At the vdW-DF-cx level, orthorhombic S₂SeSn₂Zn (space group Imm2) shows a V/N of 27 Å^3/atom.

According to DFT (r2SCAN), hexagonal W₉Zr (space group P6̄m2) has a density of states within about 0.2 eV of the Fermi energy of 0.916 states/eV per atom.

At the HSE06+D3(BJ)-ATM level, Y3Sc4GaN8 (space group Pmmm) shows a computed band gap of 1.1 eV.

At the DFT (r2SCAN) level, trigonal AlInN₂ (space group P3m1) (+1.5% uniaxial deformation along [0001]) shows an energy relative to the unstrained structure of 2.700 meV per atom and a σ (uniaxial, tension positive) of 4.564 GPa.

According to DFT (LDA), cubic AuMn (space group Pm3̄m) (+1% uniaxial deformation along [001]) has a magnetization M of 0.0 μB per atom.

At the DFT-PBEsol level, monoclinic Co₃Mn (space group C2/m) (remark: doubtful: it includes the strain energy of another functional's geometry) shows a ΔH_f of 0.1 eV/atom.

According to DFT-PBE, an atomically thin sheet of S₂TaTe₂Ti has a density of states within about 0.2 eV of the Fermi energy of 0.607 states/eV per atom.

At the DFT-PBE level, SrHfO3 (space group Imma) shows a ΔH_f of -3.3 eV/atom. In the lab, SrHfO3 (monoclinic) shows a formation enthalpy of -1827 kJ/mol.

According to GW (G₀W₀@PBE), 3R-MoS2 (space group R3m) (+1.5% biaxial strain in the (0001) plane) has a computed lowest direct bandgap of 2.107 eV.

At the PW91 level, trigonal Al₂CCdSi (space group P3m1) (under 3 GPa pressure) shows a V/N of 17 Å^3/atom.

At the PBE+U level, tetragonal BaEr₂FeO₅ (space group I4/mcm) shows a cell length a of 6.520 Å and a unit cell dimension c of 11.68 Å.

At the DFT-PBE level, rhombohedral BiCsLi₆O₆ (space group R3̄m) shows a V/N of 12 Å^3/atom.

According to DFT (r2SCAN), hexagonal CFKO₃Sr (space group P6̄m2) has an effective mass of electrons of 0.61 mₑ.

According to RPBE, Nb3V3Sn2 (space group R32) (-0.8% biaxial strain in the (0001) plane) has a density of states within about 0.2 eV of the Fermi energy of 1.385 states/eV per atom.

At the DFT-PBEsol level, orthorhombic MgO₅Zr₂ (space group Cmcm) shows a V/N of 14 Å^3/atom.

At the DFT-PBEsol level, hexagonal BInZr₂ (space group P6₃/mmc) shows a computed band gap of 0.0 eV.